Simulation summary

When a freestanding 1.28-nm-diameter nanowire oriented along the [110] direction of wolfram (W) in Im3̄m (periodic cell containing 36 atoms) is calculated with PBEsol on rescaled r2SCAN geometries (remark: not checked against measurements), the E − E_bulk per atom at 0 K is 1.240 eV atom⁻¹ and the effective surface energy γ_eff at 0 K (excess energy per nominal area) is 4.01 J/m2.

When one Kr atom in hydrogenated amorphous silicon carbonitride (SiCN:H) with 21% H (modelled as Si46N32C26H28) (at one cell's bottleneck, in a ring of 11 Si, 5 C and 6 N atoms, centred 1.73 Å from the nearest atom of the undisturbed glass, closest contact Kr to H 2.34 Å) is calculated with r2SCAN on r2SCAN+rVV10 geometries (remark: not checked against measurements; the glass is a bond-switching model; counted from a lower form of the glass), the diffusion activation energy E_D (maximum along the most favourable pathway through the glass, measured from the most stable site) is 1.40 eV.

We ran DD-PBE0 on HSE06 geometries on substitutional tin next to hydrogen in an interstitial position in diamond cubic elemental silicon (charge 0, spin 1/2, about C3v symmetry, nucleus: Si with 4 Si at 2.35 to 2.36 Å, 6.02 Å from the atom with the most spin, mean of 3 alike) (remark: this charge is never the stable one; sensitive to the k-mesh) and found that its Voronoi spin population of the atom is 0.013 electrons.

We ran r2SCAN meta-GGA on an In atom (bonded to 6 O; 3.25 Å from the defect) at an O vacancy (charge 0; the missing O was bonded to 1 In and 2 Ga; nearest metals Ga at 2.0 Å, In at 2.1 Å, Ga at 2.3 Å, In at 2.4 Å and In at 3.2 Å) in indium gallium oxide (amorphous, 2 In per 1 Ga) (remark: not checked against measurements; a learned potential made the glass; with the core hole its sign may differ) and found that its ΔE_B(In 1s, initial state) with respect to the pristine-film In average is 0.58 eV and its initial-state chemical shift of the In 1s XPS binding energy from the same atom's defect-free value is 0.01 eV.